First-principles data

Calculations on InGe2Te3 (space group Immm) (+3% biaxial strain in the (001) plane) with HSE06 yield a computed energy band gap of 0.00 eV.